| Formula | Symmetry | System | Functional | Remark | Result |
|---|---|---|---|---|---|
| Ti3MoRu3Co | P4mm | +2% biaxial strain in the (100) plane | DFT-HSE06 | - | DOS within ~0.2 eV of EF 0.276 states/eV per atom; electron spin polarization in an energy window around EF 9.89 %; highest spin moment of any atom 2.008 μB |
| NbPt3 | Pm-3m | +1.5% uniaxial strain along [001], other dimensions held | AM05 | - | DOS within ~0.2 eV of EF 1.414 states/eV per atom; average electron speed at the Fermi level 2.415 10⁵ m/s |
| EuAuZn2Ge | I4mm | - | PBEsol+SOC | doubtful | DOS within ~0.2 eV of EF 1.098 states/eV per atom |
| Zr4WMn5 | P4/mmm | on the lattice of Ti4WMn5 | optPBE-vdW | - | DOS within ~0.2 eV of EF 0.802 states/eV per atom; electron spin polarization in an energy window around EF -12.38 %; highest spin moment of any atom 0.295 μB |
| SmFe2C2 | I4/mmm | +3% biaxial strain in the (100) plane | optB86b-vdW+U+SOC | - | DOS within ~0.2 eV of EF 0.818 states/eV per atom; highest spin moment of any atom 5.611 μB; maximum on-site orbital magnetic moment (absolute value) 0.803 μB |
| Mg2La2Sb2C | I4/mmm | - | r²SCAN-L | - | DOS within ~0.2 eV of EF 0.148 states/eV per atom |
| Pt5SnSb | P4/mmm | at 3 GPa | DFT-HSE06 | - | DOS within ~0.2 eV of EF 0.290 states/eV per atom |
| Nb2Se | P4/nmm | - | SOGGA | - | DOS within ~0.2 eV of EF 0.664 states/eV per atom |
| Sn2TiTe2Se4 | C2/m | - | DFT-HSE06 | - | DOS within ~0.2 eV of EF 0.180 states/eV per atom |
| AuGaSTe | P3m1 | - | DFT (LDA) | - | DOS within ~0.2 eV of EF 0.387 states/eV per atom |
| HfMnRhCo | F-43m | - | OFR2 | - | DOS within ~0.2 eV of EF 0.366 states/eV per atom; average electron speed at the Fermi level 3.924 10⁵ m/s; electron spin polarization in an energy window around EF 66.04 %; highest spin moment of any atom 3.685 μB |
| Cu3Ni | P63/mmc | on the lattice of Cu3Al | MS-PBEl | - | DOS within ~0.2 eV of EF 0.544 states/eV per atom |
| Y3C | R-3m | - | SG4 | - | DOS within ~0.2 eV of EF 1.078 states/eV per atom; average electron speed at the Fermi level 1.916 10⁵ m/s |
| TiWMn4 | F-43m | - | MS2 | - | DOS within ~0.2 eV of EF 1.220 states/eV per atom |
| RuCu3Al5 | I-4m2 | - | DFT (LDA) | - | DOS within ~0.2 eV of EF 0.462 states/eV per atom |
| CaAu5 | P6/mmm | - | DFT-PBEsol | doubtful | DOS within ~0.2 eV of EF 0.336 states/eV per atom |
| Fe5Si | P-3m1 | +0.5% biaxial strain in the (0001) plane | v2-sregTM | - | DOS within ~0.2 eV of EF 0.725 states/eV per atom; electron spin polarization in an energy window around EF -21.78 %; highest spin moment of any atom 2.335 μB |
| 1T-TiS2 | - | +4.5% shear strain between [1-100] and [11-20] | rev-vdW-DF2 | - | DOS within ~0.2 eV of EF 0.183 states/eV per atom; average electron speed at the Fermi level 3.030 10⁵ m/s; ΔE vs. the undeformed cell 6.676 meV/atom; shear stress τ 2.568 GPa |
| WAl8 | I4/mmm | +1% biaxial strain in the (001) plane | DFT-r2SCAN | - | DOS within ~0.2 eV of EF 0.454 states/eV per atom; ΔE vs. the undeformed cell 1.706 meV/atom; average of the two in-plane principal stresses (tension taken as positive) 1.696 GPa |
| Ag2CuAsTe4 | I-4 | - | optB86b-vdW | - | DOS within ~0.2 eV of EF 0.303 states/eV per atom |
| Hf3Te2 | I4/mmm | +2.25% uniaxial strain along [100], other dimensions held | r²SCAN+D3(BJ) | - | DOS within ~0.2 eV of EF 0.420 states/eV per atom; ΔE vs. the undeformed cell 5.652 meV/atom; uniaxial stress σ (positive in tension) 3.242 GPa |
| Ga2B2N3As | P3m1 | at 6 GPa | DFT-HSE06 | - | DOS within ~0.2 eV of EF 0.183 states/eV per atom |
| Mg3Y4Ag | P4/mmm | -0.5% biaxial strain in the (110) plane | rVV10 | - | DOS within ~0.2 eV of EF 1.140 states/eV per atom |
| L12 AuCu3 | Pm-3m | - | DFT (LDA) | - | DOS within ~0.2 eV of EF 0.283 states/eV per atom; average electron speed at the Fermi level 9.644 10⁵ m/s |